compound, symmetry, system, theory, result
Mg2Hf4CN, "P-3m1, trigonal", -, LDA, DOS within ~0.2 eV of EF 0.592 states/eV per atom
lead scandium tantalate, "Pmm2, orthorhombic", -, r2SCAN, electron effective mass m* 0.34 m₀
NiAgPd2In2, P3m1, "+2% biaxial strain in the (11-20) plane, other dimensions held", HISS, DOS within ~0.2 eV of EF 0.309 states/eV per atom; strain energy per atom 10.54 meV per atom; average in-plane stress (σxx + σyy)/2 (tensile > 0) 4.989 GPa
InAl4As4Sb, "I-4m2, tetragonal", -, HSE06, calculated Eg 1.62 eV